Calculated properties

At the transition-state theory with Eckart tunneling on r2SCAN-D4//ωB97X-D3(BJ) level, the Ir(CO)4 + H2O abstraction channel of the gas-phase IrH(CO)4 + OH reaction (remark: not checked against measurements; overstated, as the saddle lies below the reactants; strong spin-orbit coupling is left out) shows a log10 k_HPL at 100 °C (k in cm³/molecule/s) of -10.3, a log10 k_HPL at 200 °C (k in cm³/molecule/s) of -10.6, a log10 k_HPL at 300 °C (k in cm³/molecule/s) of -10.7 and a log10 k_HPL at 400 °C (k in cm³/molecule/s) of -10.9.

At the GGA-PBEsol level, Mn at the Σ7 (111) twist grain boundary in fcc Cu (number of solute atoms per unit GB area = 0.86 nm⁻²) (remark: the same calculation in r2SCAN missed its lab check) shows an E_seg at the most stable site (reference: most stable site in bulk Cu, negative = bound) of -0.01 eV.

According to r2SCAN+rVV10, CF2 adsorbed on the clean NiAl(110) surface (coverage 1.08 per nm², reacted: split into CF (on Al and Ni) and F (on Al), 1 C-F bond opened) (remark: this method missed its lab check; other products may be lower) has an energy change on reactive adsorption of the gas-phase molecule (negative if exothermic) of -3.45 eV.

According to r2SCAN meta-GGA, an In atom (neighbours O at 2.09, 2.10, 2.10 and 2.25 Å; nearest metal Ga at 3.21 Å; 2.03 Å from the defect) with the most spin in its sphere at an O vacancy holding one H (charge 0; as H on metal; the missing O was bonded to 2 In, 1 Ga and 1 Zn; nearest metals In at 1.9 Å, In at 2.0 Å, In at 2.6 Å, In at 2.8 Å and Ga at 3.4 Å) in amorphous In-Ga-Zn oxide (In:Ga:Zn = 2:3:1) (remark: a learned potential made the glass; this form is never the stable one in HSE06) has a s-orbital spin population in the atom's PAW sphere of 0.064 electrons, an atomic p spin population (PAW sphere) of 0.036 electrons and a d-projected spin population within the atomic PAW sphere of 0.014 electrons.

According to LAK with a full core hole on r2SCAN geometries, an O atom (neighbours Ga at 1.90 Å (which has 4 O), Zn at 1.94 Å (4 O), Zn at 1.98 Å (3 O), Zn at 2.05 Å (3 O); 3.17 Å from the defect) at an O vacancy (charge 0; the missing O was bonded to 4 Zn; nearest metals Zn at 1.5 Å, Zn at 1.8 Å, Zn at 1.9 Å, Zn at 3.2 Å and Zn at 3.3 Å) in a-In–Ga–Zn–O with cation ratio In:Ga:Zn = 1:1:4 (1 eV line broadening, absolute energy scale set by the measured peak of ZnO) (remark: such values missed their lab check; a learned potential made the glass) has an O K-edge onset energy (σ = 0.25 Mb) of 532.48 eV, an intensity-weighted mean energy of the O K-edge absorption (528–548 eV) of 538.71 eV, an E_peak (O K-edge XAS, peak 1 of 4) of 534.1 eV, an O K-edge absorption peak energy (2nd of 4 peaks) of 536.7 eV, a photon energy at the 3rd of 4 O K-edge absorption maxima of 538.6 eV and an energy of the 4th of 4 peaks in the oxygen K-edge X-ray absorption spectrum of 545.0 eV.

According to scalar-relativistic r2SCAN, the W + Pb system (two neutral atoms in free space) (vs. Ecm, classical scattering on the repulsive part of V(r), lowest state found) (remark: not checked against measurements) has a cross section for momentum transfer at an energy of 100 eV of 6.01 Å², a cross section for momentum transfer at an energy of 300 eV of 3.92 Å², a cross section for momentum transfer at an energy of 1000 eV of 2.30 Å² and a cross section for momentum transfer at an energy of 3000 eV of 1.34 Å².

According to DFT-LDA, a rutile cell of 8 TiO2 formula units with 2 Ti replaced with La and 1 O atom removed (lowest-energy ordering identified, epitaxial (001) film strained biaxially by -2%, P1, parent rutile axes with a ≤ b, single-domain state at T = 0 K, strain held fixed) (remark: the same calculation in r2SCAN+rVV10 missed its lab check; the rutile cell is partly reconstructed; undoped rutile TiO2 comes out much too soft) has an out-of-plane dielectric constant between fields of ±1 MV/cm of 24.0, an electric-field-induced polarisation at 1 MV/cm along the stiffer of the two film-normal directions of 2.03 μC cm⁻² and a dielectric energy storage density under 1 MV/cm perpendicular to the film for the stiffer field sign of 1.01 J/cm³.

According to ωB97M-V//ωB97X-D3(BJ), the gas-phase dissociation MoO2Cl(OtBu)⁻ → MoO2Cl⁻ + OtBu (remark: not checked against measurements; a ground state's spin is unsure) has a D(0 K) of 3.72 eV.

According to r2SCAN meta-GGA, the F–H complex (F_O–H_i) in rhombohedral AlLaO3 [R-3c, #167] (lowest-energy structure taken separately for each charge) (remark: rough, as the host's stress is far from linear; the pair may not be bound; not checked against measurements) has a min eig(Pij), elastic dipole tensor, q = +2, EF − E_VBM = 0 (positive for expansion) of 2.4 eV, a middle of the three eigenvalues of the elastic dipole P, charge state q = +2, Fermi level pinned at the VBM, P > 0 for expansion of 4.3 eV and a P_max(q = +2, EF = E_VBM), largest eigenvalue of the elastic dipole tensor (positive = expansion) of 12.7 eV.

At the HISS level, the H2O/2OH defect from one additional water molecule in amorphous In-Ga-Zn-O (cation composition 5:1:3) (at a site beside a void where it rests at charge 0 as two hydroxyls, with O bonded to Zn at 2.03 Å, In at 2.22 Å, In at 2.31 Å, and O bonded to In at 2.13 Å, In at 2.16 Å, In at 2.43 Å, Fermi level at the conduction band minimum, against water vapour) (remark: a learned potential made the glass; not checked against measurements, and a related check on crystals missed; without dispersion; one site in one model) shows an energy required to form the defect in charge state 0 of -1.64 eV.

At the GGA-PBEsol level, Cu diffusion along the (21-31) twin boundary in hcp Ru (remark: the same calculation in r2SCAN missed its lab check) shows an E_seg relative to the most stable bulk Ru site (negative = bound) of -0.74 eV.

At the rev-vdW-DF2 level, H2O* → OH* + H* on O-precovered, Si-terminated tetragonal MoSi2(112) (7.3 O/nm²) (cell cross-section 1.24 nm^2) (remark: this method missed its lab check on clean surfaces' barriers; the layer has a lower arrangement that the search missed; the barrier may be too high, as the path starts above the reactants' lowest state; the surface itself rearranges; counts from the reactant's rearranged layer; the top may be too high, as its layer is in a higher form than the reactant's; may include a further rebuilding of the surface) shows an ETS(covered) − ETS(clean), both relative to the gas phase of 0.18 eV.